Calculated properties

MoO2I2 on I/Mo(110) at an I precoverage of 5.3 atoms/nm², simulation cell of 1.12 nm² in the surface plane by optB88-vdW//rev-vdW-DF2 (remark: the same calculation in rev-vdW-DF2 missed its lab check on clean surfaces; the layer rearranges into a higher form than its reference, and a lower one may exist) => adsorption energy (negative values indicate binding) -3.16 eV
the sublimation 1/4 Zn4(C5H9O2)4(Et)4(s) → ZnC7H14O2(g) (C5H9O2 has SMILES [O-]CC1CCCO1), molecular crystal, space group I41/a, 2 formula units per primitive cell by rev-vdW-DF2 (remark: this method missed its lab check on differences between like compounds) => zero-point contribution to ΔH_sub -1.4 kJ mol⁻¹
surface reaction N2O_ads → NO_ads + N_ads on single-crystal Pt(111) by r2SCAN+rVV10//rev-vdW-DF2 (remark: the same calculation in rev-vdW-DF2 missed its lab check; an earlier saddle may be higher) => Ea from the adsorbed reactant 0.27 eV, apparent activation energy relative to the gas-phase reactant -0.05 eV
GaN(0001), with three Cl for every four top Ga atoms, ligand transfer Cl* + H(Me2amd) → Me2amd* + HCl (Me2amd = N,N'-dimethylacetamidinate), which hands Me2amd to a top Ga atom (originally bonded to 3 N and 2 Cl), 1.05 nm² cell by rev-vdW-DF2//r2SCAN+rVV10 (remark: not checked against measurements; the polar slab has an unscreened field) => adsorption energy E_ads prior to reaction, with negative values for exothermic adsorption -0.42 eV, ΔE (separated reactants → separated products) 0.55 eV, ΔE from separated reactants to adsorbed products, prior to desorption 0.98 eV, overall reaction energy for the lowest-energy surface structure found, separated reactants to separated products 0.42 eV
bare (100)-oriented ZrN surface, ordered monolayer of the thiol C8H18S (R-SH → RS* + ½ H2, R = octyl), 3.82 molecules/nm², 2 per cell by rev-vdW-DF2 (remark: this kind of calculation missed its lab check; such changes were mostly too negative) => work function change upon coating 0.93 eV
fluorinated MgO(111), with 13.1 bridging F per nm², band of the antisymmetric Mg-F stretch of F bonded to three Mg (mixed with the Mg-F stretch of F bonded to three Mg; motion of the slab's own bonds; 15 modes per cell), lateral cell size 0.9 nm² by PBEsol (remark: not checked against measurements) => per-cell infrared absorption intensity for light polarized normal to the surface 0.0 km/mol
the aqueous oxidation of the Si-C bond of Si(OH)F2-CH3 (a cluster model of a low-k organosilicate) by HO2⁻, 3 further explicit waters, etchant at 1 mol/L, multistep oxidation by ωB97M-V/SMD//B3LYP-D4 (remark: this method missed its lab check; the change with temperature is unreliable; probably too high, as this functional overestimates saddles with a long O-O bond) => Gibbs free energy of activation ΔG‡ at 80 °C for the greatest climb from the reactants or any previously reached minimum 117.4 kJ mol⁻¹, log₁₀(k_TST/s⁻¹) per bond (80 °C, [etchant] = 1 M) -4.5
4H-SiC, substitutional nitrogen on the carbon site neighboring substitutional nitrogen on the carbon site (N_C–N_C), most stable configuration of each charge state by HSE06 (remark: the pair may not be bound; one charge is only metastable; not checked against measurements) => E(+2/+1) - E_VBM 2.80 eV, pressure coefficient of ε(+2/+1) − EV 4 meV/GPa, pressure coefficient of the (+2/+1) transition level relative to the conduction band, as depth below the CBM -2 meV/GPa